Simulation summary

IrPtSi2 (010) (space group P21/m, #11), 5.3 Å thin film; LDA (remark: doubtful: it includes the strain energy of another functional's geometry); surface energy 2.39 J/m²
Ta3N5 (space group Cmcm), (001) surface, 20.7 Å film; r2SCAN (remark: doubtful: it includes the strain energy of another functional's geometry); surface energy 1.89 J/m²
SrCaCu2Sb2 (space group P-3m1), (11-20) surface, 6.8 Å film; PBE; surface energy 0.81 J/m²
Ge3C (11-20) (space group P3m1, #156), 5.5 Å thin film; LDA (remark: doubtful: it includes the strain energy of another functional's geometry); surface energy 0.59 J/m²